Simulation summary

r2SCAN+rVV10 gives the TeO₃ (011̄2)/TlCl (110) interface a W_sep of 0.971 J m-2, a smallest cross-interface atomic separation of 2.38 Å and an interfacial dipole energy of 2.33 eV.
r2SCAN+rVV10 gives P4/mmm TiAl(110) on Fddd Sc2Te3(001) (remark: this method failed a lab check: work of separation) a W_sep of 1.11 J m-2.
r2SCAN+rVV10 predicts that Fd-3m ScNi2(111) on Fm-3m Cu(100), fit 4 has a W_sep of 3.59 J m-2, a smallest cross-interface atomic separation of 2.26 Å and a work function of the film minus that of the substrate of 0.112 eV.
r2SCAN+rVV10 predicts that the Pt (111)/Nb₃Te (111) interface has a W_sep of 4.93 J m-2, a smallest cross-interface atomic separation of 2.58 Å and a work function of the film minus that of the substrate of 2.19 eV.
r2SCAN+rVV10 gives P6/mmm YB2(10-11) on P63/mmc Ti3AlC2(0001), fit 2 a W_sep of 3.58 J m-2, a smallest cross-interface atomic separation of 2.24 Å and a work function of the film minus that of the substrate of -0.766 eV.
r2SCAN+rVV10 gives the KLuS₂ (0001)/CuAlSe₂ (101) interface, lattice match 2 a W_sep of 0.249 J m-2, a smallest cross-interface atomic separation of 3.16 Å and an interfacial dipole energy of -2.56 eV.
r2SCAN+rVV10 predicts that the LaRh₂ (111)/Au (111) interface, lattice match 2 has a W_sep of 2.72 J m-2, a smallest cross-interface atomic separation of 2.68 Å and a work function of the film minus that of the substrate of -2.18 eV.
r2SCAN+rVV10 predicts that P63/mcm Ti5Si3(10-10) on Fm-3m Cu(100), fit 2 has a W_sep of 3.77 J m-2, a smallest cross-interface atomic separation of 2.31 Å and a work function of the film minus that of the substrate of 0.0928 eV.
r2SCAN+rVV10 predicts that P21/m MoTe2(001) on F-43m GaSb(110) (remark: this method failed a lab check: work of separation) has a W_sep of 0.230 J m-2.
r2SCAN+rVV10 predicts that the Pt₅Se₄ (102̄)/Cu₃Al (100) interface has a W_sep of 1.76 J m-2, a smallest cross-interface atomic separation of 2.35 Å and a work function of the film minus that of the substrate of 0.282 eV.
r2SCAN+rVV10 predicts that Im-3m W(110) on Im-3m V(110) has a W_sep of 5.97 J m-2, a smallest cross-interface atomic separation of 2.49 Å and a work function of the film minus that of the substrate of -0.00842 eV.
r2SCAN+rVV10 gives Mg (0001) on top of ζ-Fe2N-type Mo₂C (101) a W_sep of 2.63 J m-2, an adhesion work (no more than twice the surface energy of the metal) of 1.33 J m-2, a contact angle θ of 0 degrees and an equilibrium interface separation deq of 1.84 Å.
r2SCAN+rVV10 gives the InAs (110)/BeO (101̄0) interface, lattice match 2 a W_sep of 0.658 J m-2, a smallest cross-interface atomic separation of 2.32 Å and an interfacial dipole energy of 0.251 eV.
r2SCAN+rVV10 gives the AsS₂ (100)/Ta₃N₅ (001) interface a W_sep of 1.17 J m-2, a smallest cross-interface atomic separation of 1.86 Å and an interfacial dipole energy of 0.453 eV.
r2SCAN+rVV10 gives the Pd₃S (110)/Cu (110) interface a W_sep of 3.24 J m-2, a smallest cross-interface atomic separation of 2.30 Å and a work function of the film minus that of the substrate of 0.568 eV.
r2SCAN+rVV10 gives the Ca (100)/TaN (101̄0) (P6̄m2) interface a W_sep of 1.91 J m-2, a smallest cross-interface atomic separation of 2.31 Å and a work function of the film minus that of the substrate of -2.62 eV.
r2SCAN+rVV10 predicts that the TiN (100)/AlP (110) interface (remark: this method failed a lab check: work of separation) has a W_sep of 0.738 J m-2.
r2SCAN+rVV10 predicts that Im-3m Na(110) on Fm-3m Co2MnSn(110) has a W_sep of 1.19 J m-2, a smallest cross-interface atomic separation of 2.85 Å and a work function of the film minus that of the substrate of -1.59 eV.
r2SCAN+rVV10 predicts that the Pd₃Sn (100)/TiC (100) interface has a W_sep of 2.81 J m-2, a smallest cross-interface atomic separation of 2.18 Å and a work function of the film minus that of the substrate of 0.367 eV.
r2SCAN+rVV10 gives the Au (111)/Rb₂P₃ (111) interface (remark: this method failed a lab check: work of separation) a W_sep of 0.746 J m-2.
r2SCAN+rVV10 predicts that the ZnIn₂Se₄ (100)/Si (110) interface, lattice match 2 has a W_sep of 1.36 J m-2, a smallest cross-interface atomic separation of 2.27 Å and an interfacial dipole energy of 0.558 eV.
r2SCAN+rVV10 predicts that the MgH₂ (100)/TiO₂ (100) (P4₂/mnm) interface, lattice match 2 has a W_sep of 1.94 J m-2, a smallest cross-interface atomic separation of 1.93 Å and an interfacial dipole energy of -0.339 eV.
r2SCAN+rVV10 gives Pm-3m YPt3(111) on Fm-3m CoSi2(111) a W_sep of 3.48 J m-2, a smallest cross-interface atomic separation of 2.32 Å and a work function of the film minus that of the substrate of -0.854 eV.
r2SCAN+rVV10 predicts that CuZn(110) on TaN(10−11) (ε-TaN structure) has a W_sep of 2.44 J m-2, an adhesion work (no more than twice the surface energy of the metal) of 2.44 J m-2, a contact angle θ of 59.4 degrees and an equilibrium interface separation deq of 1.67 Å.